Formula  System  Theory  Remark  Result
the reaction CH3C(CH2)CH3* → CH3C(CH2)CH2* + H* on Si-terminated tetragonal WSi2(112)  -  optB88-vdW//rev-vdW-DF2  not checked against measurements  energy change of the surface reaction, each species adsorbed on its own -0.36 eV
bare Ru(0001) slab  reaction Ru(chd)(CO)3 → Ru(chd)(CO)2* + CO* (Ru(chd)(CO)3 = tricarbonyl(1,3-cyclohexadiene)ruthenium) at a full inhibitor layer of acetylacetone (enol) (bound by Hacac → C5H7O2* + ½ H2; 2.5 per nm²), 1.57 nm² cell  optB88-vdW//r2SCAN+rVV10  not checked against measurements; the inhibitors move aside, over an unknown barrier  energy of the adsorbed products relative to the separated reactants -1.64 eV
reaction Al(iPr-amd)Cl* → AlCl* + iPr-amd* on Al/Ni-terminated NiAl(110)  iPr-amd: N,N'-diisopropylacetamidinate  rev-vdW-DF2  this method puts whole depositions too far uphill  energy change of the surface reaction, each species adsorbed on its own 0.61 eV
reaction acac* → CH3C(O)CHC(CH2)O* + H* on Si-terminated CoSi2(111)  acac: acetylacetonate  rev-vdW-DF2  not checked against measurements  energy change of the surface reaction, each species adsorbed on its own -0.35 eV